According to r2SCAN shifted to the HSE06 gap, Na2AgZrF8 [Cmmm] has a refractive index n (λ → ∞) of 1.51, an optical dielectric constant of 2.28, a refractive index at a wavelength of 589 nm of 1.54, a zero-frequency electronic birefringence Δn(0) of 0.168, an optical birefringence at 589 nm of 0.222 and an Abbe number Vd of 12.